1. amorphous SiO₂ with 4.1 OH/nm², reaction [CH3O3S]* + Mo(CO)6 → [CH3O3S]Mo(CO)5* + CO at a full inhibitor layer of methanesulfonic acid (bound by MeSO3H + OH* → CH3SO3* + H2O; 3.4 per nm²), A = 1.45 nm², P = 10 Pa: transition-state theory on r2SCAN+rVV10 (remark: not checked against measurements; one patch of a glass that a learned potential made; the slab has a lower form; with estimated vibrations) log10 of net reaction events per site per second at 150 °C, disregarding competing reactions -11.2, log10 of net reaction events per site per second at 250 °C, disregarding competing reactions -9.0, log10 of net reaction events per site per second at 350 °C, disregarding competing reactions -7.5
2. silver adatom on palladium (100): transition-state theory on PBEsol (remark: the same calculation in r2SCAN+rVV10 missed its lab check on barriers) per-path rate constant for hopping in the lowest-barrier direction at 25 °C 830 s⁻¹, per-path rate constant for hopping in the lowest-barrier direction at 100 °C 67000 s⁻¹, per-path rate constant for hopping in the lowest-barrier direction at 250 °C 1e+07 s⁻¹, per-path rate constant for hopping in the lowest-barrier direction at 400 °C 1.6e+08 s⁻¹
3. clean Ru(0001) vs. SiOCH modelled as methylated a-SiO₂ with 2.8 Si-CH₃/nm² and 1.4 OH/nm², initial uptake of bis(ethylcyclopentadienyl)ruthenium after the inhibitor thiophene (100 Pa; a full layer wherever it stays), under 10 Pa of precursor: transition-state theory on rev-vdW-DF2//r2SCAN+rVV10 (no better than guessing on published processes) (remark: this method missed its lab check on sticking probabilities; first steps on ideal surfaces, not a film's selectivity; one patch of a glass that a learned potential made; the limits are for a further step that takes 1 s or no time; the slab may have a lower form; this approach missed its lab check on selectivity; uptake on Ru(0001) is rough; uptake on SiOCH may be too high) minimum log10 ratio of the uptake rate on Ru(0001) to that on SiOCH at 150 °C 14.0, log10(uptake rate on Ru(0001) / uptake rate on SiOCH) at 150 °C, upper limit 16.9
4. (0001)-oriented β-Si₃N₄ covered by NH₂ and NH species at respective areal densities of 6.0 and 6.0 per nm², etch step (*N)2SiF2 + HCOOH(g) → (*N)SiF2(OCHO) + *NH (HCOOH breaking the Si-N back bond; once the site has reacted with 1 HF; the site also has a dative bond to *NH2), simulation cell of 1.50 nm²: r2SCAN+rVV10 (remark: this method missed its lab check on barriers) intrinsic activation barrier (referenced to the adsorbed reactants) 3.24 eV, ΔE_TS vs. isolated reactants 2.37 eV
5. Si(100)-(2×1), with one F on each dimer atom, etch step F2(g) → F (on a further Si and a further Si) + F (on a further Si), with the surface's Si-Si parted (the first reaction of F2 near the C-Si back bond of (*Si)CF3; once the site has reacted with 2 F2; C in place of the reacting Si atom), 1.18 nm² cell: r2SCAN+rVV10 (remark: the saddle may be that of another motion) ΔZPE‡ (relative to the adsorbed state) -0.01 eV, zero-point vibrational energy (ZPVE) contribution to the transition state energy relative to isolated reactants 0.02 eV
6. Zn(C2H5)(hfac) adsorbed on Ru(0001), hfac: hexafluoroacetylacetonate: rev-vdW-DF2 r_max(O–C), adsorbate-internal bonds 1.40 angstrom, r_max(C–F), adsorbate-internal bonds 1.38 angstrom
7. isolated slab with 6 metal-atom layers built from bulk P42/nmc Hf₀.₅Zr₀.₅O₂ in the (110) orientation, top and bottom each with 2 NH instead of O per 26 Å² cell, alternating atomic layers of Hf and Zr, (hkl) in the 3.6 × 3.6 × 5.2 Å setting: r2SCAN+rVV10 (remark: not checked against measurements; it may have no barrier to the lower form; only metastable) vertical distance from cation layer 1 to cation layer 2, counted from the surface and averaged over the upper and lower faces 2.424 angstrom, vertical distance from cation layer 2 to cation layer 3, counted from the surface and averaged over the upper and lower faces 2.562 angstrom, vertical distance from cation layer 3 to cation layer 4, counted from the surface and averaged over the upper and lower faces 2.545 angstrom
8. the aqueous cleavage of the Si-N bond of Si(NH2)F2-N(SiH3)2 (a cluster model of silicon nitride) by HF2⁻, 3 further explicit waters, etchant at 1 mol/L, associative path: PBE0-D3(BJ)/SMD//B3LYP-D4 (remark: this method missed its lab check; the change with temperature is unreliable; probably overstates the barrier, as another protonated group would leave first; ωB97M-V's Si-N barriers are far below those from measured etch rates) log10 of the per-bond transition state theory rate in s⁻¹ at 80 °C in 1 M etchant 3.4
9. HCl on GaN(101̄0) with every surface Ga bonded to one F and every surface N bonded to one H, coverage 1.01 per nm², reacted: split into Cl (on Ga) and HF (with F from the surface, unbound), 1 Cl-H bond opened: ωB97M-V//r2SCAN+rVV10 (remark: not checked against measurements; other products may be lower) reactive adsorption energy relative to the gas-phase molecule (negative = exothermic) -0.85 eV
10. reaction in water of the OH⁻ anion with the silicon nitride model compound Si(OH)₃-NH₂ to break the Si–N bond, no further explicit waters, etchant at 1 mol/L, associative path: r2SCAN-D4/SMD//B3LYP-D4 (remark: this method missed its lab check; the change with temperature is unreliable; with so few waters the separated reactants lie too high, so the etchant seems too reactive; ωB97M-V's Si-N barriers are far below those from measured etch rates) log10 of the per-bond transition state theory rate in s⁻¹ at 80 °C in 1 M etchant 0.3
11. F interstitial defect in a low-density amorphous InGaZnO₄ network (5.24 g cm⁻³), fluoride site in the -1 state, F–cation distances 1.85 Å (Ga) and 2.17 Å (Zn), E_F at the CB edge, ref. ½F₂: HSE06 (relaxed in HSE06) (remark: a learned potential made the glass; not checked against measurements; one site in one model) formation energy in charge state -1 -3.64 eV
12. reaction Ta((CH3)3CN)(N(CH3)2)3* → Ta((CH3)3CN)(N(CH3)2)2* + N(CH3)2* on Al-terminated Al3Ta(110): harmonic transition-state theory on r2SCAN+rVV10//rev-vdW-DF2 (remark: the same calculation in rev-vdW-DF2 missed its lab check on barriers) log10 of the rate constant of the forward reaction in s⁻¹ at 200 °C 6.8, log10 of the rate constant of the forward reaction in s⁻¹ at 300 °C 8.1, log10 of the rate constant of the forward reaction in s⁻¹ at 400 °C 8.9, log10 of the site-normalized backward rate constant in s⁻¹ at unit coverages, 300 °C 0.9, log10 of the reaction probability per gas-surface collision at 300 °C 0.0
13. dissociation of adsorbed W(OH) into W* and OH* on W(110): harmonic transition-state theory on optB88-vdW//rev-vdW-DF2 (remark: the same calculation in rev-vdW-DF2 missed its lab check on barriers) log10 of the rate constant of the forward reaction in s⁻¹ at 200 °C 3.0, log10 of the rate constant of the forward reaction in s⁻¹ at 300 °C 4.6, log10 of the rate constant of the forward reaction in s⁻¹ at 400 °C 5.7, log10 of the site-normalized backward rate constant in s⁻¹ at unit coverages, 300 °C 7.1
14. aqueous cleavage of the Si-O bond of Si(C2H5)(OH)2-OSiH3 (a cluster model of a low-k film or a silane's monolayer) by H3PO4, 3 additional explicit water molecules, 1 M etchant, associative mechanism: r2SCAN-D4/SMD//B3LYP-D4 (remark: this method missed its lab check) Gibbs energy change ΔG for forming the prereaction complex from the separated reactants at 25 °C 11.6 kJ/mol, first transition-state free energy with respect to infinitely separated reactants (silicon–oxygen bond formation and hydrogen transfer, 25 °C) 73.3 kJ/mol, G(adduct intermediate) − G(separated reactants) at 25 °C 56.8 kJ/mol, free energy of the second transition state (Si–O bond breaking and 3 hydrogen transfers) with respect to the isolated reactants at 25 °C 75.9 kJ/mol, free energy of the product complex with respect to the isolated reactants at 25 °C 24.1 kJ/mol
15. amorphous In-Ga-O with In:Ga = 3:1, Ga atom (with a share of the trapped electrons; neighbours O at 1.87, 1.87 and 1.90 Å; nearest metal Ga at 2.58 Å; 1.6 Å from the defect) at an O vacancy (charge 0; the missing O was bonded to 1 In and 2 Ga; nearest metals Ga at 1.6 Å, Ga at 1.9 Å, In at 2.0 Å, Ga at 3.2 Å and In at 3.2 Å): r2SCAN meta-GGA (remark: such values missed their lab check; a learned potential made the glass) ⁷¹Ga quadrupolar coupling constant C_Q -12.4 MHz, electric field gradient asymmetry parameter 0.70
16. a vacancy of O at the 180° domain wall on (010) in polar orthorhombic (Pca21) Hf0.5Zr0.5O2, with the tetragonal pattern kept and the polar layers in register, cations ordered in planes that alternate along c, charge +2, defect at (0.25, 0.25, 0.25) of the non-polar parent's cell, 4-fold O site, one defect per 53 Å² of wall: r2SCAN on r2SCAN+rVV10 geometries (remark: not checked against measurements; the wall slides freely from some places; uncorrected for its images' field, which can attract the wall) binding energy between defect and domain wall, E_b > 0 for attraction 0.694 eV
17. gas-phase reaction AsCl2(SMe) → AsCl2 + SMe: CCSD(T)//PBE0-D3(BJ) (remark: not checked against measurements) reaction enthalpy for bond cleavage at 298 K 238.3 kJ/mol
18. one added water molecule (whole or as two hydroxyls) in amorphous In-Zn oxide (In:Zn = 2:1), at a site beside a void where it rests at charge 0 as two hydroxyls, with O bonded to Zn at 1.99 Å, In at 2.29 Å, In at 2.33 Å, and O bonded to Zn at 1.94 Å, Zn at 2.06 Å, In at 2.37 Å: HSE06 (relaxed in HSE06) (remark: a learned potential made the glass; not checked against measurements, and a related check on crystals missed; one site in one model; includes a lasting rearrangement of the glass) energy of two hydroxyls relative to the intact molecule -0.84 eV
19. gaseous PtCl2(CO)2, name: dicarbonyldichloroplatinum: ωB97M-V//ωB97X-D3(BJ) Cl 3p weight in the hole orbital created by vertical ionization 82 %, Pt 5d weight in the hole orbital created by vertical ionization 16 %, root-mean-square radius of the orbital emptied on vertical ionisation 2.0 angstrom
20. H₂O + I → HI + OH reaction with all species adsorbed on Al/Rh-terminated RhAl(110): r2SCAN+rVV10//rev-vdW-DF2 (remark: the same calculation in rev-vdW-DF2 missed its lab check) ΔE‡ from the separately adsorbed reactants 1.32 eV
21. Nb replacing a host Li atom at the 180° domain wall lying in the (112̄0) plane of ferroelectric LiNbO₃ (R3c), Y-type domain wall, defect charge +4, position (0.25, 0.25, 0.25) referred to the paraelectric parent's rhombohedral cell, one defect per 82 Å² in the wall plane: r2SCAN on r2SCAN+rVV10 geometries (remark: not checked against measurements) ΔE‡ for motion of the undefected domain wall, same area of wall 0.214 eV
22. regular network O atom close to the interface of amorphous HfO₂ on amorphous InGaZnO₄, 2.7 Å into the amorphous InGaZnO4 from interface 1, total charge +1, reaction: O-H → H on another O, sought towards the channel's middle: r2SCAN + harmonic transition-state theory (remark: one path at one site in one model; may include a change elsewhere in the stack; only H's modes are counted, with one too many at the saddle; no tunnelling; not checked against measurements) KIE (k_H/k_D) of the forward reaction at 125 °C 2.4, KIE (k_H/k_D) of the forward reaction at 400 °C 1.6, ratio of reverse rate constants for H and D, k_r(H)/k_r(D), at 125 °C 2.6, ratio of reverse rate constants for H and D, k_r(H)/k_r(D), at 400 °C 1.6
23. the aqueous cleavage of the Si-O bond of Si(OSiH3)F2-OSiH3 (a cluster model of SiO2) by HF, 3 further explicit waters, etchant at 1 mol/L, associative path: ωB97M-V/C-PCM//B3LYP-D4 (remark: this method missed its lab check; the change with temperature is unreliable) log10 of the per-bond transition state theory rate in s⁻¹ at 80 °C in 1 M etchant 4.0
24. gas-phase reaction RuH2(PF3)4 → RuH2(PF3)3 + PF3: a collision-limit estimate on PBE0-D3(BJ) with Lindemann falloff (remark: not checked against measurements) upper bound on the rate constant as log10(k/s⁻¹), 300 °C, 100 Pa N₂ 1.8
25. polar orthorhombic (Pca21) Hf0.5Zr0.5O2 with Yb on 12.5% of the cation sites and compensating vacancies on 3.12% of the O sites, stress-free, one quasi-random Hf14Zr14Yb4O62 cell, single domain, axis 1 the long one and 3 along the polarization as counted from fluorite: r2SCAN+rVV10 frozen-ion elastic constant C33 428 GPa
26. Co_Mo defect in a free-standing 2H-MoTe₂ monolayer: r2SCAN+rVV10 ground-state charge for electron chemical potential at midgap 0.00 e
27. dissociative ionization of gas-phase GaBrI by electron impact to give GaBr⁺ + I + 2e⁻: r2SCAN-D4//ωB97X-D3(BJ) (remark: not checked against measurements) thermodynamic threshold (T = 0 K) 10.72 eV
28. zinc-blende GeSi, beryllium-for-silicon substitution, ordered model, q = -2, without phonon-carrier scattering: PBEsol (partly with r2SCAN force constants) + T-matrix and Boltzmann transport (remark: the same calculation in r2SCAN missed its lab check on dopants that give free carriers; the change in the bonds probably reaches beyond the atoms calculated; the real, disordered material conducts heat much less well) κ_L at room temperature with 1 × 10¹⁷ defects/cm³ 109 W m⁻¹ K⁻¹, k_L (300 K, defect conc. 1e18 cm⁻³) 108 W m⁻¹ K⁻¹, phonon thermal conductivity at room temperature and a defect density of 1 × 10¹⁹ cm⁻³ 105 W m⁻¹ K⁻¹, κ_latt(300 K) at a defect concentration of 1×10²⁰ cm⁻³ 83.1 W m⁻¹ K⁻¹, κ_L at room temperature with 1 × 10²¹ defects/cm³ 38.2 W m⁻¹ K⁻¹
29. amorphous HfO₂ with 6.7 OH/nm², reaction benzaldehyde → benzaldehyde* (bound by its C and its O), A = 1.19 nm², P = 10 Pa: transition-state theory on HSE06-D3(BJ)//r2SCAN+rVV10 (remark: r2SCAN+rVV10 missed its lab check on sticking probabilities; one patch of a glass that a learned potential made; the product can fall back, so it assumes a further step that takes 1 s) log10 of net reaction events per site per second at 150 °C, disregarding competing reactions -6.0, log10 of net reaction events per site per second at 250 °C, disregarding competing reactions -5.9, log10 of net reaction events per site per second at 350 °C, disregarding competing reactions -7.3, log10 of net reaction events per site per second at 450 °C, disregarding competing reactions -8.3
30. loss of O⁻ from gaseous MoO₂H₂⁻ to give Mo(O)H₂: ωB97M-V//ωB97X-D3(BJ) (remark: not checked against measurements; unsure, as CCSD(T) disagrees) dissociation energy at 0 K 7.26 eV
31. gaseous Al(CH3CH(CH3)O)(N(CH3)2)2: PBE0-D3(BJ) r(Al–O) between the central atom and the ligand 1.69 angstrom, r(Al–N) between the central atom and the ligand 1.775 angstrom, q(Al) from IAO population analysis, central atom 1.27 e, q_Bader of the central Al 2.46 e
32. reaction Ti(C6H6)2* → Ti(cyclo[CCHCHCHCHCH])(C6H6)* + H* on Si-terminated C54-TiSi2(111) precovered with 15.4 Si per nm², in-plane cell area 1.82 nm²: RPBE//rev-vdW-DF2 (remark: the barrier may be too high, as the path starts above the reactants' lowest state; the layer is metastable; the barrier may be too low, as DFT didn't follow the whole path; it binds differently on the clean surface; the clean surface's cell may differ in width) transition-state destabilization relative to the clean surface, both energies referenced to the gas (positive = less stable) 0.19 eV